Crystal; Space group; System; Functional; Remark; Result; experiment
MgGa2Te4; Ama2; -; DFT-PBEsol; -; cell volume per atom 31.6 Å³ per atom; -
Na1 O1 Tl1; Pmmn; -; DFT-r2SCAN; -; computed smallest direct gap 1.717 eV; -
F6 In1 Mo1 Na1; P312; keeping the NaInTiF₆ lattice; TASK; -; magnetization M 0.22 μB per atom; -
Co3 Sn2; P4/mmm; keeping the Co₃Ga₂ lattice; DFT-PBEsol; doubtful; "density of states within about 0.2 eV of the Fermi energy 1.002 states/eV per atom; spin polarisation of the electronic states near the Fermi level -21.59 %"; -
Mo₂GaC MAX phase; -; -; DFT-r2SCAN; -; cell volume per atom 13.3 Å³ per atom; -
Ge2 P2 Sr1; R3̄m; -0.75% axial strain in the [0001] direction; r²SCAN+rVV10; -; average strain perpendicular to the loading direction 0.140 %; -
Sr2VNbO6; C2/m; no spin; DFT-PBEsol; -; cell volume per atom 12.0 Å³ per atom; -
Pb3Sn2ZnS6; C2/m; -; PET-OMAD-S (machine-learned potential); -; cell volume per atom 23.4 Å³ per atom; -
Ga5Al2Sb7; I-4m2; -; DFT-PBEsol; -; hole conductivity effective mass (directional harmonic mean) 0.061 m_e; -
Co8 Fe1; I4/mmm; -; vdW-DF-C09; doubtful: it includes the strain energy of another functional's geometry; heat of formation 0.03 eV atom⁻¹; -
Ru7Ir; P4/mmm; -; SevenNet-0 (machine-learned potential); doubtful: it relaxed to a cell whose proportions differ from the given one's by over 8%; cell volume per atom 13.9 Å³ per atom; -
Nb3 Pb2 Ti3; R32; keeping the Ti₃Nb₃Pt₂ lattice; DFT-PBEsol; -; density of states within about 0.2 eV of the Fermi energy 1.396 states/eV per atom; -
Br3 I1 Np4 O4; I4mm; -; rev-vdW-DF2; -; cell volume per atom 21.3 Å³ per atom; -
Mo1 Pd4; I4/m; -; DFT-PBEsol; without LO-TO splitting; maximum zone-center phonon frequency (no LO-TO splitting) 219 cm-1; -
Hf1 S2 Se4 Zr2; P3m1; -1.5% biaxial strain parallel to (0001); r²SCAN+rVV10; -; "median of the energy distribution of optical transitions 3.205 eV; total energy per atom referenced to zero strain 5.582 meV per atom; average in-plane stress (σ_xx + σ_yy)/2 (tensile > 0) -2.409 GPa"; -
O1 P1 U1; P4/nmm; -; DFT-r2SCAN; -; max. atomic spin moment m_s 1.998 Bohr magnetons; -
Au1 Bi4 Cu1 In2; P3m1; +0.5% biaxial strain parallel to (0001); DFT-r2SCAN; -; strain along the (0001) plane normal -0.643 %; -
Al7 Co1; Fm3̄m; -; optB86b-vdW; -; density of states within about 0.2 eV of the Fermi energy 0.484 states/eV per atom; -
Ge2 La1 Pt1; Cmcm; +1.2% axial strain in the [010] direction; DFT-PBEsol; -; "density of states within about 0.2 eV of the Fermi energy 0.358 states/eV per atom; total energy per atom referenced to zero strain 1.028 meV per atom; longitudinal stress in uniaxial tension (+) or compression (−) 1.326 GPa"; -
FePSe; P21/c; +1.5% uniaxial strain along [001]; DFT-PBEsol; -; "total energy per atom referenced to zero strain 3.252 meV per atom; longitudinal stress in uniaxial tension (+) or compression (−) 5.021 GPa"; -
Cr1 Sn1; P2₁3; -; DFT-r2SCAN; not the ground state; magnetization M 1.74 μB per atom; -
Sn1 Te3; P4/nmm; -; DFT-PBEsol; -; cell volume per atom 31.0 Å³ per atom; -
N3 P1 Zn2; Cmc2₁; -2.4% axial strain in the [100] direction; DFT-PBEsol; -; "hole conductivity effective mass (directional harmonic mean) 0.833 m_e; total energy per atom referenced to zero strain 5.262 meV per atom; longitudinal stress in uniaxial tension (+) or compression (−) -6.649 GPa"; -
Co3 Cr1 Te4; P4̄3m; -; MGGAC; -; magnetization M 0.88 μB per atom; -
Al5 Sn3; P4/mmm; -; DFT-r2SCAN; -; "volumetric mass density 4.997 g/cm^3; mean nearest-neighbour distance 2.945 Å; cell parameter a 3.175 Å; c lattice constant 16.19 Å; Al-site bond length averaged over the 12 nearest neighbours 3.045 Å"; -
Sc1 Se3 Si1; P3̄1m; -; DFT (LDA); -; "C33 34.49 GPa; C44 9.14 GPa; VRH Poisson's ratio 0.244"; -
Ba2CuCl6; I4/mmm; -; rVV10; -; density of states within about 0.2 eV of the Fermi energy 0.340 states/eV per atom; -
O2 Si1; P6₃22; -1% axial strain in the [11̄00] direction; MACE-MPA-0 (machine-learned potential); -; "total energy per atom referenced to zero strain 0.369 meV per atom; longitudinal stress in uniaxial tension (+) or compression (−) -0.708 GPa"; -
Sc2 Se2 Sn1 Te2; C2; C2 configuration; revTPSS; doubtful: it includes the strain energy of another functional's geometry; heat of formation -1.09 eV atom⁻¹; -
Co1 Cr1 Fe6; I4/mmm; -; DFT-PBEsol; doubtful; heat of formation 0.03 eV atom⁻¹; -
O3 Sn1 Sr1; Imma; under 2.5 GPa; LC-ωPBE; -; computed bandgap energy 9.25 eV; O3 Sn1 Sr1 (Pnma): optical gap 3.88 eV (298 K, direct allowed transition, undoped, UV-visible absorption)
Nb1 Rh1 V4; F4̄3m; -3% axial strain in the [001] direction; DFT-r2SCAN; -; "volumetric mass density 7.838 g/cm^3; mean nearest-neighbour distance 2.573 Å; minimum first-shell distance around Rh 2.830 Å; first-shell Rh bond distance (max.) 3.019 Å; average strain perpendicular to the loading direction 1.125 %"; -